First-principles data

ωB97M-V/SMD//B3LYP-D4 with no outer waters gives the aqueous equilibrium [Hg(C2H8N2)(H2O)3]²⁺ + C2H8N2 ⇌ [Hg(C2H8N2)2]²⁺ + 3 H2O (ligand, in any protonation state: ethylenediamine) (remark: this method missed its lab check; the method's mean absolute error on like measurements is 9.3 log units) a common logarithm of the equilibrium binding constant at 25 °C of 17.2 and a ΔrG⦵(25 °C) of -98.4 kJ/mol.

ωB97M-V/SMD//B3LYP-D4 with no outer waters predicts that the reaction [Sn(C3H2O4)(H2O)2] + C3H2O4²⁻ ⇌ [Sn(C3H2O4)2]²⁻ + 2 H2O in aqueous solution (ligand, in any protonation state: malonate) (remark: this method missed its lab check; the method's mean absolute error on like measurements is 9.3 log units) has a common logarithm of the equilibrium binding constant at 25 °C of 11.5 and a ΔrG⦵(25 °C) of -65.4 kJ/mol.

r2SCAN-D4/SMD//B3LYP-D4 with no outer waters gives the formation of [Cu(C6H12NO4)(H2O)2]⁺ from [Cu(H2O)6]²⁺ and C6H12NO4⁻ with release of 4 H2O in aqueous solution (ligand, in any protonation state: bicinate) (remark: the same calculation in ωB97M-V/SMD missed its lab check; the method's mean absolute error on like measurements is 10.1 log units) a common logarithm of the equilibrium binding constant at 25 °C of 23.4.

PBE0-D3(BJ)/SMD//B3LYP-D4 with 12 explicit outer waters predicts that the aqueous equilibrium [Bi(H2O)8]³⁺ + C10H12N2O8⁴⁻ ⇌ [Bi(C10H12N2O8)(H2O)2]⁻ + 6 H2O (ligand, in any protonation state: ethylenediaminetetraacetate) (remark: the same calculation in ωB97M-V/SMD missed its lab check; the method's mean absolute error on like measurements is 3.3 log units) has a common logarithm of the equilibrium binding constant at 25 °C of 42.9.

LC-ωPBE-D3(BJ)/SMD//B3LYP-D4 with no outer waters gives the anation of [CuBr(H2O)4]⁺ by Br⁻ to yield [CuBr2(H2O)3] and H2O in aqueous medium (remark: the same calculation in ωB97M-V/SMD missed its lab check; the method's mean absolute error on like measurements is 10.4 log units) a common logarithm of the equilibrium binding constant at 25 °C of 7.2.

ωB97M-V/SMD//B3LYP-D4 with 12 explicit outer waters predicts that the formation of [VO(C2H4NO2)(H2O)3]⁺ from [VO(H2O)5]²⁺ and C2H4NO2⁻ with release of 2 H2O in aqueous solution (ligand, in any protonation state: glycinate) (remark: this method missed its lab check; the method's mean absolute error on like measurements is 2.5 log units; a structure keeps a stray imaginary mode) has a common logarithm of the equilibrium binding constant at 25 °C of 9.4 and a ΔrG⦵(25 °C) of -53.7 kJ/mol.

ωB97M-V/C-PCM//B3LYP-D4 with no outer waters predicts that [Zn(H2O)6]²⁺ + C7H4O3²⁻ = [Zn(C7H4O3)(H2O)4] + 2 H2O (aqueous) (ligand, in any protonation state: salicylate) (remark: the same calculation in ωB97M-V/SMD missed its lab check) has a common logarithm of the equilibrium binding constant at 25 °C of 24.9.

ωB97M-V/SMD//B3LYP-D4 with 12 explicit outer waters gives the aqueous equilibrium [Pd(C2H7NO)(H2O)2]²⁺ + C2H7NO ⇌ [Pd(C2H7NO)2]²⁺ + 2 H2O (ligand, in any protonation state: ethanolamine) (remark: this method missed its lab check; the method's mean absolute error on like measurements is 2.5 log units) a common logarithm of the equilibrium binding constant at 25 °C of 11.2 and a ΔrG⦵(25 °C) of -63.8 kJ/mol.

ωB97M-V/SMD//B3LYP-D4 with 12 explicit outer waters plus a DLPNO-CCSD(T) correction found without them gives the ligand substitution [Pb(C2H3N3)(H2O)5]²⁺ + C2H3N3 ⇄ [Pb(C2H3N3)2(H2O)3]²⁺ + 2 H2O in aqueous medium (ligand, in any protonation state: 1,2,4-triazole) (remark: the same calculation in ωB97M-V/SMD missed its lab check; the method's mean absolute error on like measurements is 2.3 log units) a common logarithm of the equilibrium binding constant at 25 °C of -0.5.

ωB97M-V/SMD//B3LYP-D4 with 12 explicit outer waters predicts that the aqueous-phase conversion of [Cr(C2H8NO)(OH)(H2O)4]³⁺ to [Cr(C2H7NO)(C2H8NO)(OH)(H2O)2]³⁺ by uptake of neutral C2H7NO and loss of 2 H2O (ligand, in any protonation state: ethanolamine) (remark: this method missed its lab check; the method's mean absolute error on like measurements is 2.5 log units) has a common logarithm of the equilibrium binding constant at 25 °C of 6.2 and a ΔrG⦵(25 °C) of -35.3 kJ/mol.

LC-ωPBE-D3(BJ)/SMD//B3LYP-D4 with no outer waters gives the formation of [Sc(C2H4NO2)2(H2O)3]⁺ from [Sc(C2H5NO2)(OH)(H2O)4]²⁺ and C2H4NO2⁻ with release of 2 H2O in aqueous solution (ligand, in any protonation state: glycinate) (remark: the same calculation in ωB97M-V/SMD missed its lab check; the method's mean absolute error on like measurements is 10.4 log units) a common logarithm of the equilibrium binding constant at 25 °C of 13.4.

ωB97M-V/SMD//B3LYP-D4 with 12 explicit outer waters plus a DLPNO-CCSD(T) correction found without them gives the aqueous complexation reaction [Sn(C3H4N2)(H2O)3]2+ + C3H4N2 = [Sn(C3H4N2)2(H2O)2]2+ + H2O (ligand, in any protonation state: imidazole) (remark: the same calculation in ωB97M-V/SMD missed its lab check; the method's mean absolute error on like measurements is 2.3 log units) a common logarithm of the equilibrium binding constant at 25 °C of 5.8.

DLPNO-CCSD(T)/CBS//B3LYP-D4 plus ωB97M-V/SMD solvation with no outer waters gives the formation of [Bi(NO3)2(H2O)4]⁺ from [Bi(NO3)(H2O)7]²⁺ and NO3⁻ with release of 3 H2O in aqueous solution (ligand, in any protonation state: nitrate) (remark: the same calculation in ωB97M-V/SMD missed its lab check; the method's mean absolute error on like measurements is 9.5 log units) a common logarithm of the equilibrium binding constant at 25 °C of 6.0.

PBE0-D3(BJ)/SMD//B3LYP-D4 with 12 explicit outer waters gives the solution-phase equilibrium H3SiO4⁻ + [Cr(H3SiO4)(H2O)5]²⁺ ⇌ [Cr(H3SiO4)2(H2O)4]⁺ + H2O (solvent: water) (ligand, in any protonation state: silicate) (remark: the same calculation in ωB97M-V/SMD missed its lab check; the method's mean absolute error on like measurements is 3.3 log units) a common logarithm of the equilibrium binding constant at 25 °C of 5.7.

LC-ωPBE-D3(BJ)/SMD//B3LYP-D4 with no outer waters gives the aqueous equilibrium [Bi(C2H5NO2)(OH)(H2O)3]²⁺ + C2H4NO2⁻ ⇌ [Bi(C2H4NO2)2(H2O)3]⁺ + H2O (ligand, in any protonation state: glycinate) (remark: the same calculation in ωB97M-V/SMD missed its lab check; the method's mean absolute error on like measurements is 10.4 log units) a common logarithm of the equilibrium binding constant at 25 °C of 14.6.

LC-ωPBE-D3(BJ)/SMD//B3LYP-D4 with no outer waters predicts that the reaction [Pb(C6H4O2)(H2O)2] + C6H4O2²⁻ ⇌ [Pb(C6H4O2)2]²⁻ + 2 H2O in aqueous solution (ligand, in any protonation state: catecholate) (remark: the same calculation in ωB97M-V/SMD missed its lab check; the method's mean absolute error on like measurements is 10.4 log units) has a common logarithm of the equilibrium binding constant at 25 °C of 14.1.

r2SCAN-D4/SMD//B3LYP-D4 with 12 explicit outer waters gives the aqueous equilibrium [CeF(H2O)7]³⁺ + F⁻ ⇌ [CeF2(H2O)6]²⁺ + H2O (remark: the same calculation in ωB97M-V/SMD missed its lab check; the method's mean absolute error on like measurements is 2.9 log units) a common logarithm of the equilibrium binding constant at 25 °C of 8.2.

r2SCAN-D4/SMD//B3LYP-D4 with no outer waters gives the reaction [Sn(C2O4)(H2O)2] + C2O4²⁻ ⇌ [Sn(C2O4)2]²⁻ + 2 H2O in aqueous solution (ligand, in any protonation state: oxalate) (remark: the same calculation in ωB97M-V/SMD missed its lab check; the method's mean absolute error on like measurements is 10.1 log units) a common logarithm of the equilibrium binding constant at 25 °C of 13.0.

PBE0-D3(BJ)/SMD//B3LYP-D4 with 12 explicit outer waters gives the aqueous equilibrium [Rh(H2O)6]³⁺ + NH3 ⇌ [Rh(NH3)(H2O)5]³⁺ + H2O (remark: the same calculation in ωB97M-V/SMD missed its lab check; the method's mean absolute error on like measurements is 3.3 log units) a common logarithm of the equilibrium binding constant at 25 °C of 12.9.

LC-ωPBE-D3(BJ)/SMD//B3LYP-D4 with no outer waters predicts that the formation of [Zn(C6H8N3O2)(H2O)3]⁺ from [Zn(H2O)6]²⁺ and C6H8N3O2⁻ with release of 3 H2O in aqueous solution (ligand, in any protonation state: L-histidinate) (remark: the same calculation in ωB97M-V/SMD missed its lab check; the method's mean absolute error on like measurements is 10.4 log units) has a common logarithm of the equilibrium binding constant at 25 °C of 21.0.

PBE0-D3(BJ)/SMD//B3LYP-D4 with no outer waters predicts that the aqueous complexation of [Ti(H2O)6]³⁺ with the dianion C3H2O4²⁻ yielding [Ti(C3H2O4)(H2O)4]⁺ plus 2 H2O (ligand, in any protonation state: malonate) (remark: the same calculation in ωB97M-V/SMD missed its lab check; the method's mean absolute error on like measurements is 10.0 log units) has a common logarithm of the equilibrium binding constant at 25 °C of 25.7.

ωB97M-V/SMD//B3LYP-D4 with 12 explicit outer waters predicts that complex formation in water (C3H6NO3⁻ + [Ce(H2O)8]³⁺ ⇌ [Ce(C3H6NO3)(H2O)6]²⁺ + 2 H2O) (ligand, in any protonation state: L-serinate) (remark: this method missed its lab check; the method's mean absolute error on like measurements is 2.5 log units) has a common logarithm of the equilibrium binding constant at 25 °C of 6.7 and a ΔrG⦵(25 °C) of -38.1 kJ/mol.

r2SCAN-D4/SMD//B3LYP-D4 with 12 explicit outer waters gives [Zn(H2O)6]²⁺ + C5H7NO4²⁻ = [Zn(C5H7NO4)(H2O)4] + 2 H2O (aqueous) (ligand, in any protonation state: L-glutamate) (remark: the same calculation in ωB97M-V/SMD missed its lab check; the method's mean absolute error on like measurements is 2.9 log units) a common logarithm of the equilibrium binding constant at 25 °C of 9.1.

LC-ωPBE-D3(BJ)/SMD//B3LYP-D4 with no outer waters gives the aqueous equilibrium [Ce(C2H5NO2)(OH)(H2O)5]³⁺ + C2H4NO2⁻ ⇌ [Ce(C2H5NO2)2(OH)2(H2O)4]²⁺ (ligand, in any protonation state: glycinate) (remark: the same calculation in ωB97M-V/SMD missed its lab check; the method's mean absolute error on like measurements is 10.4 log units) a common logarithm of the equilibrium binding constant at 25 °C of 13.0.